C14H18Cl4MoN2 [C2/m] by r2SCAN+rVV10 -> ratio of bulk modulus to shear modulus 2.06, P-wave velocity V_P 3.50 km s⁻¹, shear sound velocity 1.90 km s⁻¹, average sound velocity 2.12 km s⁻¹, θ_D 289 K, minimum lattice thermal conductivity 0.85 W/mK